Relaxed structures from a DFT study of C on Si's site at the C core of the basal 90° Shockley partial in SiC (P63mc)

They can include metastable forms and reference structures, such as a clean host or a free molecule. Learned potentials proposed many of the starting structures, and made any amorphous part.

The defect in the dipole's cell (C449Si447), relaxed in r2SCAN:
896
Lattice="19.5527 -20.1928 -1.5565 17.7566 20.1928 1.5522 0 0 12.3107" pbc="T T T"
C 8.891 -5.502 -0.061
C 17.582 -17.965 -0.012
Si 19.372 -17.341 -0.007
C 19.456 -15.448 -0.009
Si 15.939 -14.794 -0.01
Si 21.244 -14.823 -0.009
C 15.97 -12.904 -0.011
C 21.284 -12.92 -0.012
Si 14.206 -12.274 -0.012
Si 19.512 -12.287 -0.011
Si 24.855 -12.314 -0.02
C 14.204 -10.4 -0.013
C 19.521 -10.395 -0.012
C 24.867 -10.401 -0.014
Si 12.429 -9.788 -0.014
Si 17.743 -9.764 -0.012
Si 23.085 -9.757 -0.012
Si 28.433 -9.766 -0.017
C 12.411 -7.914 -0.019
C 17.721 -7.872 -0.012
C 23.077 -7.845 -0.01
C 28.444 -7.835 -0.009
Si 8.885 -7.351 -0.033
Si 14.17 -7.28 -0.014
Si 19.49 -7.24 -0.011
Si 24.859 -7.199 -0.009
Si 30.237 -7.209 -0.017
C 14.128 -5.402 -0.013
C 19.436 -5.35 -0.01
C 24.83 -5.287 -0.004
C 30.264 -5.29 -0.021
Si 10.638 -4.869 -0.025
Si 5.419 -4.801 -0.024
Si 15.872 -4.747 -0.01
Si 21.201 -4.706 -0.01
Si 32.086 -4.691 -0.011
Si 26.621 -4.619 0.031
C 10.635 -3.027 -0.022
C 5.512 -2.906 -0.026
C 15.768 -2.856 -0.005
C 21.084 -2.81 -0.013
C 32.169 -2.784 -0.016
Si 13.98 -2.253 -0.004
Si 3.809 -2.232 0.007
Si 19.263 -2.197 -0.008
Si 24.641 -2.116 0.011
Si 30.379 -2.108 -0.028
C 13.757 -0.369 0.01
C 19.05 -0.312 -0.006
C 36.021 -0.303 -0.005
Si 11.953 0.222 0.038
C 26.565 -2.685 0.091
C 4.104 -0.342 0.056
Si 5.999 0.257 0.124
Si 27.17 0.537 0.371
Si 9.363 0.218 1.162
C 8.075 -3.015 1.358
Si 25.078 0.535 1.403
C 8.954 2.096 1.411
C 20.235 -17.98 1.535
C 22.121 -15.466 1.531
C 16.807 -15.432 1.528
Si 23.921 -14.85 1.524
Si 18.585 -14.808 1.528
C 13.326 -12.882 1.528
C 18.623 -12.911 1.527
C 23.954 -12.939 1.522
Si 16.857 -12.28 1.527
Si 22.179 -12.295 1.526
C 11.549 -10.409 1.526
C 16.86 -10.397 1.526
C 22.192 -10.394 1.527
C 27.54 -10.414 1.522
Si 9.773 -9.805 1.524
Si 15.084 -9.774 1.526
Si 20.409 -9.761 1.527
Si 25.761 -9.757 1.525
C 9.765 -7.94 1.512
C 15.062 -7.891 1.524
C 20.392 -7.861 1.528
C 25.763 -7.834 1.529
Si 11.528 -7.318 1.522
Si 16.824 -7.255 1.527
Si 22.168 -7.226 1.529
Si 27.551 -7.19 1.534
C 11.505 -5.454 1.522
C 6.26 -5.447 1.516
C 16.771 -5.37 1.528
C 22.119 -5.331 1.53
C 27.559 -5.27 1.546
Si 8.032 -4.867 1.456
Si 13.239 -4.783 1.525
Si 18.525 -4.725 1.529
Si 23.893 -4.676 1.532
Si 29.388 -4.658 1.533
C 2.904 -2.865 1.54
C 13.158 -2.893 1.533
C 18.408 -2.832 1.53
C 23.775 -2.781 1.535
C 29.458 -2.76 1.534
Si 6.378 -2.348 1.532
Si 11.384 -2.306 1.516
Si 16.604 -2.216 1.536
Si 21.937 -2.175 1.531
Si 33.124 -2.174 1.528
C 1.366 -0.315 1.547
C 16.377 -0.331 1.55
C 21.689 -0.292 1.528
C 33.367 -0.281 1.502
Si 19.889 0.329 1.537
Si 35.17 0.336 1.525
Si 29.929 0.394 1.524
C 14.374 2.175 1.542
C 19.722 2.221 1.539
Si 10.743 2.751 1.507
Si 16.147 2.819 1.54
Si 21.466 2.866 1.538
Si 31.859 2.894 1.545
C 5.247 4.697 1.538
C 10.682 4.652 1.526
C 16.063 4.71 1.539
C 21.394 4.75 1.544
C 31.921 4.78 1.544
Si 7.058 5.292 1.503
Si 12.464 5.309 1.535
Si 17.834 5.354 1.54
Si 28.426 5.459 1.548
C 7.079 7.219 1.523
C 12.441 7.221 1.539
C 17.796 7.25 1.542
C 23.118 7.284 1.547
C 28.426 7.323 1.543
Si 10.652 7.846 1.534
Si 16.011 7.868 1.541
Si 21.341 7.889 1.544
Si 26.651 7.917 1.548
C 10.658 9.766 1.54
C 16.007 9.763 1.543
C 21.33 9.767 1.543
C 26.644 9.779 1.539
Si 14.23 10.399 1.542
Si 19.56 10.398 1.543
Si 24.868 10.386 1.541
C 14.254 12.306 1.546
C 19.576 12.29 1.545
C 24.868 12.254 1.536
Si 16.044 12.929 1.546
Si 21.352 12.904 1.543
C 16.102 14.824 1.55
C 21.399 14.788 1.544
Si 27.664 -2.094 1.607
C 11.115 -0.424 1.555
Si 3.18 0.304 1.561
Si 14.549 0.282 1.569
C 3.356 2.195 1.553
C 30.084 2.288 1.559
C 24.91 2.387 1.551
Si 5.179 2.799 1.551
Si 26.662 2.991 1.602
C 26.664 4.847 1.574
Si 23.145 5.405 1.551
Si 17.899 15.451 1.55
C 18.015 17.348 1.556
Si 16.265 17.995 1.553
C 28.158 -0.24 1.737
C 6.754 -0.514 1.775
C 8.278 -0.52 2.474
Si 8.811 -2.35 2.904
Si 8.883 -7.335 3.045
C 8.879 -5.473 3.019
Si 10.618 -4.827 3.047
Si 24.682 -2.12 3.043
C 24.408 -0.237 3
C 30.824 -0.249 3.015
Si 22.551 0.36 3.047
Si 7.939 2.718 2.975
C 7.953 4.638 3.026
C 17.578 -17.964 3.067
Si 19.369 -17.341 3.071
C 19.454 -15.448 3.068
Si 15.95 -14.781 3.068
Si 21.242 -14.822 3.068
C 15.977 -12.896 3.067
C 21.283 -12.92 3.065
Si 14.208 -12.276 3.068
Si 19.511 -12.287 3.067
Si 24.856 -12.313 3.059
C 14.206 -10.402 3.066
C 19.52 -10.395 3.067
C 24.868 -10.401 3.064
Si 12.431 -9.792 3.063
Si 17.742 -9.766 3.066
Si 23.085 -9.757 3.066
Si 28.433 -9.765 3.064
C 12.417 -7.922 3.057
C 17.72 -7.873 3.066
C 23.077 -7.845 3.067
C 28.443 -7.834 3.074
Si 14.172 -7.281 3.061
Si 19.489 -7.241 3.067
Si 24.86 -7.201 3.068
Si 30.237 -7.209 3.075
C 14.131 -5.404 3.06
C 19.434 -5.351 3.068
C 24.833 -5.29 3.068
C 30.266 -5.291 3.084
Si 5.415 -4.812 3.067
Si 15.872 -4.745 3.067
Si 21.199 -4.708 3.068
Si 32.092 -4.698 3.075
Si 26.624 -4.622 3.075
C 5.504 -2.934 3.079
C 10.575 -2.933 3.051
C 15.764 -2.852 3.072
C 21.077 -2.815 3.068
C 32.189 -2.803 3.079
C 26.573 -2.689 3.078
Si 3.794 -2.243 3.084
Si 13.97 -2.248 3.077
Si 19.259 -2.198 3.07
Si 30.417 -2.113 3.07
C 13.676 -0.367 3.126
C 3.982 -0.346 3.114
C 19.039 -0.315 3.068
C 36.014 -0.301 3.075
Si 0.519 0.321 3.093
Si 17.237 0.311 3.078
Si 32.569 0.36 3.053
C 6.068 2.135 3.074
C 11.652 2.117 3.077
C 17.065 2.204 3.077
C 22.352 2.247 3.079
C 32.712 2.255 3.077
C 27.527 2.377 3.148
Si 2.49 2.83 3.095
Si 13.445 2.778 3.082
Si 18.821 2.843 3.075
Si 24.069 2.93 3.1
Si 34.487 2.871 3.078
Si 29.277 2.999 3.093
C 13.373 4.677 3.076
C 18.738 4.73 3.078
C 24.029 4.802 3.1
C 29.3 4.852 3.083
Si 9.757 5.275 3.062
Si 15.153 5.333 3.079
Si 20.498 5.374 3.081
Si 25.782 5.446 3.107
Si 31.07 5.437 3.082
C 9.758 7.203 3.073
C 15.12 7.237 3.08
C 20.462 7.264 3.082
C 25.769 7.313 3.091
Si 7.978 7.856 3.068
Si 13.332 7.857 3.079
Si 18.682 7.879 3.081
Si 23.993 7.906 3.086
Si 29.31 7.92 3.082
C 13.332 9.764 3.082
C 18.673 9.766 3.082
C 23.984 9.773 3.08
Si 11.553 10.415 3.08
Si 16.899 10.399 3.082
Si 22.212 10.394 3.081
C 11.571 12.34 3.084
C 16.922 12.298 3.084
C 22.22 12.275 3.081
Si 13.369 12.949 3.084
Si 18.704 12.92 3.085
Si 23.992 12.875 3.074
C 18.761 14.811 3.088
C 13.417 14.85 3.086
Si 20.548 15.432 3.085
Si 15.228 15.467 3.088
C 15.336 17.366 3.09
Si 18.924 17.981 3.094
Si 5.771 0.246 3.158
Si 11.79 0.218 3.165
Si 27.877 0.564 3.443
Si 8.345 0.216 4.305
C 8.063 -3.001 4.499
Si 29.973 0.54 4.473
C 8.796 2.081 4.507
C 20.233 -17.977 4.61
Si 22.038 -17.358 4.614
C 22.12 -15.463 4.606
C 16.805 -15.434 4.607
Si 18.584 -14.809 4.608
Si 23.92 -14.848 4.599
C 13.322 -12.888 4.607
C 18.623 -12.912 4.606
C 23.954 -12.938 4.598
Si 16.857 -12.28 4.607
Si 22.179 -12.295 4.603
C 11.549 -10.408 4.602
C 16.86 -10.396 4.606
C 22.192 -10.394 4.604
C 27.539 -10.415 4.6
Si 9.773 -9.804 4.599
Si 15.084 -9.773 4.604
Si 20.41 -9.76 4.605
Si 25.762 -9.756 4.603
C 9.765 -7.94 4.585
C 15.062 -7.889 4.602
C 20.393 -7.859 4.606
C 25.762 -7.832 4.607
Si 11.528 -7.32 4.588
Si 16.823 -7.255 4.604
Si 22.171 -7.223 4.606
Si 27.546 -7.181 4.613
C 6.261 -5.454 4.601
C 11.507 -5.456 4.579
C 16.77 -5.37 4.605
C 22.125 -5.325 4.607
C 27.537 -5.246 4.625
Si 8.024 -4.861 4.557
Si 13.247 -4.796 4.6
Si 18.524 -4.725 4.607
Si 23.904 -4.669 4.606
Si 29.342 -4.606 4.609
C 2.904 -2.86 4.628
C 13.179 -2.916 4.608
C 18.407 -2.833 4.609
C 23.809 -2.766 4.598
C 29.341 -2.631 4.606
Si 11.411 -2.361 4.622
Si 6.385 -2.291 4.616
Si 16.606 -2.217 4.611
Si 21.948 -2.172 4.601
Si 33.135 -2.175 4.61
C 1.372 -0.315 4.646
C 16.395 -0.331 4.615
C 21.689 -0.292 4.577
C 33.369 -0.282 4.607
Si 14.581 0.285 4.629
Si 19.887 0.328 4.597
Si 35.169 0.337 4.618
Si 25.118 0.387 4.599
C 3.371 2.191 4.639
C 14.39 2.178 4.616
C 19.717 2.221 4.613
C 24.957 2.285 4.632
C 30.142 2.391 4.622
Si 10.679 2.683 4.595
Si 5.203 2.784 4.633
Si 16.156 2.823 4.616
Si 21.46 2.866 4.615
Si 31.893 2.937 4.618
C 10.653 4.617 4.607
C 5.256 4.688 4.619
C 16.068 4.713 4.617
C 21.391 4.752 4.62
C 26.662 4.834 4.649
C 31.941 4.809 4.619
Si 7.064 5.291 4.59
Si 12.45 5.293 4.613
Si 17.837 5.356 4.618
Si 23.139 5.418 4.627
Si 28.425 5.448 4.631
C 7.081 7.218 4.605
C 12.435 7.213 4.616
C 17.798 7.252 4.62
C 23.114 7.292 4.624
C 28.425 7.317 4.623
Si 10.652 7.851 4.613
Si 16.013 7.869 4.619
Si 21.339 7.892 4.622
Si 26.651 7.917 4.627
C 10.658 9.769 4.618
C 16.008 9.765 4.62
C 21.328 9.77 4.62
C 26.644 9.777 4.616
Si 14.23 10.403 4.62
Si 19.558 10.398 4.621
Si 24.869 10.389 4.618
C 14.254 12.31 4.623
C 19.574 12.289 4.623
C 24.868 12.261 4.613
Si 16.044 12.93 4.624
Si 21.349 12.902 4.621
C 16.102 14.826 4.626
C 21.394 14.784 4.623
Si 17.9 15.453 4.628
C 18.016 17.352 4.634
Si 16.263 17.995 4.631
Si 27.381 -2.065 4.673
C 6.6 -0.396 4.7
Si 3.191 0.301 4.673
Si 26.668 2.973 4.675
C 11.007 -0.533 4.833
C 26.894 -0.233 4.798
C 9.466 -0.557 5.539
Si 8.979 -2.381 5.975
C 17.582 -17.964 6.143
Si 19.372 -17.341 6.148
C 19.455 -15.448 6.146
Si 15.939 -14.795 6.145
Si 21.243 -14.822 6.145
C 15.97 -12.904 6.144
C 21.284 -12.92 6.143
Si 14.206 -12.274 6.144
Si 19.512 -12.287 6.144
Si 24.855 -12.315 6.137
C 14.205 -10.4 6.142
C 19.521 -10.395 6.144
C 24.867 -10.402 6.141
Si 12.429 -9.789 6.141
Si 17.742 -9.764 6.144
Si 23.085 -9.757 6.143
Si 28.433 -9.766 6.14
C 12.412 -7.915 6.135
C 17.72 -7.872 6.143
C 23.077 -7.846 6.145
C 28.444 -7.835 6.146
Si 8.883 -7.346 6.122
Si 14.171 -7.281 6.141
Si 19.49 -7.24 6.144
Si 24.859 -7.2 6.146
Si 30.237 -7.209 6.139
C 8.891 -5.495 6.096
C 14.13 -5.405 6.143
C 19.435 -5.35 6.145
C 30.264 -5.29 6.135
Si 10.647 -4.885 6.134
Si 5.419 -4.799 6.141
Si 15.873 -4.747 6.145
Si 21.201 -4.706 6.145
Si 32.086 -4.691 6.144
C 10.656 -3.056 6.142
C 21.084 -2.81 6.142
C 32.169 -2.784 6.14
Si 19.262 -2.197 6.146
Si 30.379 -2.108 6.127
C 19.05 -0.312 6.148
C 24.232 -0.261 6.102
C 30.647 -0.217 6.079
Si 22.487 0.351 6.127
Si 32.502 0.371 6.125
C 11.683 2.12 6.137
C 22.344 2.247 6.15
Si 7.954 2.717 6.098
Si 13.46 2.792 6.148
C 7.96 4.638 6.128
Si 9.759 5.278 6.143
Si 7.978 7.856 6.149
C 24.83 -5.287 6.151
Si 26.62 -4.619 6.186
C 5.511 -2.909 6.153
C 15.771 -2.856 6.151
C 26.565 -2.685 6.246
Si 13.986 -2.253 6.152
Si 3.805 -2.231 6.175
Si 24.641 -2.116 6.166
C 13.776 -0.367 6.173
C 4.073 -0.34 6.238
C 36.022 -0.303 6.153
Si 11.98 0.228 6.217
Si 0.512 0.324 6.173
Si 17.234 0.311 6.159
C 6.101 2.146 6.191
C 17.064 2.203 6.157
C 32.701 2.257 6.156
C 27.515 2.354 6.227
Si 18.821 2.841 6.155
Si 24.064 2.934 6.154
Si 29.269 2.947 6.176
Si 34.483 2.868 6.159
C 13.379 4.686 6.152
C 18.738 4.729 6.158
C 24.026 4.804 6.158
C 29.293 4.82 6.169
Si 15.157 5.337 6.154
Si 20.499 5.373 6.16
Si 25.781 5.444 6.181
Si 31.063 5.426 6.16
C 9.759 7.205 6.151
C 15.122 7.239 6.157
C 20.462 7.263 6.161
C 25.769 7.311 6.167
Si 13.333 7.856 6.155
Si 18.682 7.879 6.16
Si 23.993 7.906 6.163
Si 29.31 7.922 6.159
C 13.334 9.762 6.158
C 18.673 9.766 6.16
C 23.984 9.773 6.158
Si 11.555 10.41 6.159
Si 16.899 10.399 6.16
Si 22.212 10.394 6.159
C 11.576 12.329 6.163
C 16.922 12.298 6.163
C 22.22 12.274 6.159
Si 13.372 12.946 6.164
Si 18.704 12.921 6.163
Si 23.993 12.872 6.155
C 13.423 14.847 6.168
C 18.761 14.812 6.166
Si 20.548 15.435 6.167
Si 15.231 15.466 6.167
C 15.344 17.365 6.171
Si 18.924 17.982 6.179
Si 5.953 0.256 6.296
Si 27.17 0.537 6.526
Si 9.397 0.202 7.428
C 8.097 -2.997 7.538
Si 8.041 -4.858 7.62
Si 25.077 0.535 7.558
C 8.958 2.08 7.583
C 20.233 -17.978 7.691
Si 22.04 -17.359 7.695
C 22.119 -15.464 7.686
C 16.807 -15.432 7.683
Si 23.919 -14.85 7.68
Si 18.585 -14.807 7.683
C 13.326 -12.882 7.683
C 18.623 -12.911 7.682
C 23.953 -12.94 7.678
Si 16.857 -12.28 7.682
Si 22.178 -12.295 7.681
C 11.55 -10.409 7.681
C 16.86 -10.397 7.681
C 22.191 -10.394 7.682
C 27.54 -10.415 7.678
Si 9.773 -9.806 7.678
Si 15.084 -9.775 7.682
Si 20.409 -9.761 7.683
Si 25.762 -9.758 7.68
C 9.766 -7.941 7.666
C 15.062 -7.891 7.68
C 20.391 -7.861 7.683
C 25.764 -7.834 7.684
Si 11.53 -7.324 7.68
Si 16.824 -7.255 7.682
Si 22.168 -7.226 7.684
Si 27.551 -7.19 7.69
C 11.511 -5.464 7.682
C 6.268 -5.442 7.676
C 16.771 -5.37 7.684
C 22.119 -5.331 7.685
C 27.559 -5.27 7.702
Si 13.243 -4.786 7.681
Si 18.526 -4.725 7.685
Si 23.893 -4.676 7.688
Si 29.388 -4.657 7.688
C 2.904 -2.864 7.705
C 13.169 -2.897 7.691
C 18.41 -2.832 7.686
C 23.775 -2.782 7.69
C 29.458 -2.76 7.689
Si 6.4 -2.33 7.703
Si 11.398 -2.313 7.677
Si 16.607 -2.216 7.692
Si 21.937 -2.175 7.686
Si 33.123 -2.174 7.683
C 11.158 -0.427 7.737
C 1.365 -0.314 7.715
C 16.387 -0.331 7.707
C 21.689 -0.292 7.683
C 33.367 -0.281 7.657
Si 3.177 0.306 7.738
Si 14.564 0.283 7.729
Si 19.889 0.328 7.692
Si 35.169 0.337 7.681
Si 29.929 0.394 7.679
C 3.353 2.197 7.71
C 14.378 2.176 7.699
C 19.722 2.221 7.694
C 30.084 2.288 7.714
C 24.91 2.387 7.706
Si 10.747 2.749 7.669
Si 5.176 2.801 7.704
Si 16.15 2.82 7.696
Si 21.466 2.865 7.693
Si 31.859 2.894 7.7
C 5.247 4.698 7.694
C 10.683 4.651 7.683
C 16.064 4.711 7.695
C 21.394 4.75 7.699
C 26.664 4.847 7.729
C 31.921 4.78 7.699
Si 7.06 5.289 7.673
Si 12.465 5.309 7.691
Si 17.835 5.355 7.696
Si 23.145 5.405 7.706
Si 28.426 5.459 7.703
C 7.08 7.217 7.686
C 12.442 7.221 7.694
C 17.797 7.251 7.698
C 23.118 7.285 7.702
C 28.426 7.324 7.698
Si 10.653 7.846 7.693
Si 16.011 7.868 7.697
Si 21.341 7.89 7.7
Si 26.65 7.918 7.703
C 10.658 9.766 7.697
C 16.008 9.764 7.699
C 21.33 9.768 7.698
C 26.644 9.779 7.694
Si 14.23 10.399 7.699
Si 19.56 10.399 7.699
Si 24.868 10.388 7.696
C 14.254 12.307 7.702
C 19.577 12.291 7.701
C 24.867 12.256 7.692
Si 16.044 12.929 7.702
Si 21.352 12.905 7.699
C 16.102 14.824 7.706
C 21.399 14.789 7.702
Si 17.899 15.452 7.707
C 18.016 17.349 7.715
Si 16.265 17.995 7.71
Si 27.664 -2.093 7.762
Si 26.662 2.992 7.757
C 28.158 -0.239 7.892
C 6.796 -0.498 7.963
C 8.345 -0.504 8.826
Si 8.829 -2.345 9.1
Si 7.922 2.657 9.141
C 17.577 -17.964 9.222
Si 19.368 -17.34 9.227
C 19.453 -15.447 9.224
Si 15.95 -14.781 9.223
Si 21.241 -14.821 9.223
C 15.977 -12.896 9.223
C 21.282 -12.919 9.221
Si 14.208 -12.276 9.223
Si 19.511 -12.287 9.222
Si 24.856 -12.316 9.214
C 14.207 -10.403 9.221
C 19.52 -10.395 9.222
C 24.868 -10.402 9.219
Si 12.432 -9.793 9.22
Si 17.741 -9.766 9.222
Si 23.086 -9.757 9.221
Si 28.433 -9.765 9.219
C 12.418 -7.924 9.215
C 17.719 -7.873 9.222
C 23.077 -7.846 9.222
C 28.444 -7.835 9.229
Si 8.885 -7.339 9.2
Si 14.172 -7.281 9.218
Si 19.489 -7.241 9.222
Si 24.86 -7.201 9.223
Si 30.237 -7.209 9.231
C 8.884 -5.48 9.176
C 14.132 -5.404 9.218
C 19.434 -5.351 9.224
C 24.833 -5.29 9.224
C 30.266 -5.291 9.239
Si 5.421 -4.804 9.226
Si 10.623 -4.832 9.204
Si 15.873 -4.745 9.223
Si 21.199 -4.708 9.224
Si 32.092 -4.698 9.23
Si 26.623 -4.622 9.23
C 5.518 -2.92 9.24
C 10.585 -2.944 9.208
C 15.768 -2.853 9.229
C 21.078 -2.815 9.224
C 32.188 -2.803 9.235
C 26.573 -2.689 9.233
Si 3.805 -2.239 9.244
Si 13.977 -2.247 9.235
Si 19.261 -2.199 9.226
Si 24.682 -2.12 9.199
Si 30.417 -2.112 9.226
C 19.041 -0.315 9.225
C 36.01 -0.301 9.233
C 24.408 -0.237 9.155
C 30.823 -0.249 9.17
Si 17.241 0.311 9.236
Si 22.551 0.36 9.202
Si 32.568 0.36 9.208
C 6.052 2.143 9.226
C 11.661 2.109 9.23
C 17.067 2.204 9.233
C 22.352 2.247 9.235
C 32.712 2.255 9.232
Si 13.448 2.777 9.239
Si 18.822 2.843 9.231
Si 34.487 2.871 9.233
Si 29.277 2.999 9.248
C 7.956 4.602 9.194
C 13.372 4.674 9.232
C 18.738 4.73 9.234
C 29.3 4.852 9.238
Si 9.751 5.257 9.22
Si 15.153 5.332 9.235
Si 20.498 5.375 9.237
Si 31.07 5.437 9.237
C 9.756 7.193 9.23
C 15.119 7.236 9.236
C 20.462 7.264 9.237
C 25.769 7.313 9.246
Si 7.979 7.854 9.226
Si 13.329 7.852 9.236
Si 18.682 7.879 9.236
Si 23.994 7.906 9.241
Si 29.31 7.92 9.237
C 13.331 9.761 9.238
C 18.674 9.767 9.237
C 23.984 9.773 9.235
Si 11.553 10.414 9.237
Si 16.9 10.399 9.238
Si 22.213 10.395 9.237
C 11.571 12.339 9.24
C 16.923 12.298 9.24
C 22.222 12.277 9.237
Si 13.369 12.949 9.24
Si 18.704 12.921 9.24
Si 23.996 12.878 9.231
C 13.416 14.85 9.241
C 18.762 14.811 9.244
Si 20.548 15.434 9.244
Si 15.227 15.467 9.244
C 15.336 17.366 9.246
C 13.696 -0.367 9.285
C 4.019 -0.342 9.285
Si 11.815 0.215 9.325
Si 0.515 0.323 9.253
Si 5.823 0.268 9.334
C 27.527 2.377 9.304
Si 24.069 2.93 9.255
C 24.029 4.802 9.256
Si 25.782 5.446 9.262
Si 18.924 17.982 9.255
Si 27.877 0.564 9.599
C 8.324 0.168 10.496
C 8.067 -3.031 10.65
Si 29.973 0.54 10.628
C 8.71 1.873 10.646
C 9.766 -7.943 10.74
Si 11.528 -7.319 10.746
C 11.506 -5.453 10.739
Si 8.025 -4.878 10.713
C 21.69 -0.293 10.733
Si 10.657 2.612 10.745
Si 7.063 5.28 10.742
C 20.233 -17.977 10.764
Si 22.037 -17.357 10.769
C 22.118 -15.462 10.761
C 16.805 -15.434 10.762
Si 18.584 -14.809 10.764
Si 23.918 -14.848 10.755
C 13.323 -12.889 10.762
C 18.623 -12.912 10.762
C 23.953 -12.939 10.753
Si 16.857 -12.28 10.762
Si 22.178 -12.295 10.759
C 11.55 -10.409 10.758
C 16.86 -10.396 10.761
C 22.191 -10.394 10.76
C 27.539 -10.416 10.754
Si 9.774 -9.806 10.754
Si 15.084 -9.773 10.76
Si 20.409 -9.76 10.76
Si 25.762 -9.757 10.758
C 15.062 -7.889 10.758
C 20.393 -7.859 10.761
C 25.762 -7.832 10.763
Si 16.823 -7.255 10.76
Si 22.171 -7.223 10.761
Si 27.546 -7.181 10.768
C 6.262 -5.462 10.754
C 16.771 -5.37 10.762
C 22.126 -5.325 10.762
C 27.537 -5.246 10.78
Si 13.244 -4.791 10.756
Si 18.525 -4.725 10.763
Si 23.904 -4.669 10.761
Si 29.342 -4.606 10.764
C 2.903 -2.86 10.778
C 13.172 -2.909 10.763
C 18.408 -2.833 10.765
C 23.809 -2.766 10.753
C 29.341 -2.631 10.761
Si 6.423 -2.269 10.764
Si 11.402 -2.343 10.767
Si 16.608 -2.216 10.768
Si 21.948 -2.172 10.756
Si 33.134 -2.175 10.765
Si 27.381 -2.065 10.829
C 1.376 -0.314 10.799
C 6.798 -0.327 10.846
C 16.398 -0.331 10.774
C 33.367 -0.282 10.763
Si 3.2 0.304 10.825
Si 14.586 0.284 10.787
Si 19.888 0.328 10.754
Si 35.166 0.338 10.774
Si 25.118 0.387 10.754
C 3.366 2.193 10.794
C 14.393 2.177 10.772
C 19.717 2.22 10.769
C 24.957 2.285 10.787
C 30.142 2.391 10.777
Si 5.196 2.787 10.789
Si 16.157 2.822 10.772
Si 21.46 2.866 10.771
Si 31.893 2.937 10.774
Si 26.668 2.973 10.831
C 10.632 4.575 10.76
C 5.252 4.689 10.774
C 16.068 4.712 10.772
C 21.391 4.752 10.775
C 26.662 4.834 10.804
C 31.941 4.809 10.775
Si 12.439 5.272 10.768
Si 17.837 5.356 10.773
Si 23.139 5.418 10.782
Si 28.426 5.448 10.787
C 7.08 7.212 10.759
C 12.428 7.2 10.771
C 17.798 7.251 10.775
C 23.114 7.292 10.779
C 28.426 7.317 10.779
Si 10.649 7.844 10.768
Si 16.012 7.868 10.774
Si 21.339 7.892 10.777
Si 26.651 7.916 10.782
C 10.657 9.765 10.773
C 16.008 9.764 10.776
C 21.329 9.77 10.775
C 26.644 9.776 10.771
Si 14.23 10.401 10.775
Si 19.559 10.399 10.776
Si 24.869 10.387 10.773
C 14.254 12.309 10.778
C 19.576 12.29 10.778
C 24.869 12.258 10.768
Si 16.044 12.93 10.779
Si 21.352 12.904 10.777
C 16.101 14.825 10.782
C 21.399 14.787 10.779
Si 17.898 15.453 10.783
C 18.013 17.351 10.79
Si 16.261 17.995 10.787
C 10.96 -0.505 10.937
C 26.894 -0.233 10.954
C 9.37 -0.486 11.511
Si 8.953 -2.36 12.1
C 30.647 -0.217 12.235
Si 7.936 2.674 12.231
C 24.232 -0.261 12.258
Si 0.51 0.324 12.323
Si 17.234 0.311 12.316
Si 22.487 0.351 12.283
Si 32.502 0.371 12.281
C 6.088 2.146 12.349
C 11.679 2.11 12.291
C 17.064 2.203 12.313
C 22.344 2.247 12.305
C 32.7 2.256 12.311
Si 13.456 2.787 12.301
Si 18.821 2.841 12.311
Si 24.064 2.934 12.309
Si 29.269 2.947 12.331
Si 34.483 2.868 12.315
C 7.958 4.614 12.268
C 13.375 4.68 12.307
C 18.738 4.729 12.313
C 24.027 4.804 12.314
C 29.293 4.82 12.324
Si 9.752 5.262 12.293
Si 15.154 5.334 12.308
Si 20.499 5.373 12.315
Si 25.782 5.444 12.336
Si 31.063 5.426 12.315
C 9.757 7.196 12.304
C 15.121 7.236 12.311
C 20.462 7.263 12.315
C 25.769 7.311 12.323
Si 7.978 7.854 12.3
Si 13.33 7.851 12.308
Si 18.682 7.879 12.314
Si 23.994 7.905 12.318
Si 29.31 7.921 12.315
C 13.333 9.759 12.311
C 18.673 9.766 12.315
C 23.984 9.772 12.313
Si 11.555 10.409 12.312
Si 16.9 10.399 12.315
Si 22.212 10.392 12.314
C 11.576 12.328 12.318
C 16.922 12.298 12.317
C 22.219 12.272 12.314
Si 13.372 12.946 12.319
Si 18.704 12.921 12.317
Si 23.993 12.867 12.309
C 13.422 14.846 12.323
C 18.761 14.812 12.321
Si 20.547 15.435 12.32
Si 15.23 15.466 12.322
C 15.342 17.364 12.326
Si 18.925 17.983 12.332
C 27.515 2.354 12.382
